Simulation summary

Within vdW-DF3-opt2, Ca₄S₃ (R3̄m) is found to have a monolayer ionization potential of 3.84 eV, a vacuum level offset ΔE_vac between the two sides of an isolated layer of 0.00 eV, a theoretical band gap increase from bulk to freestanding monolayer of 0.00 eV, a total magnetic moment per area of an isolated single layer of 0 μB per nm² and an exfoliation energy per unit area of 89.8 meV Å⁻².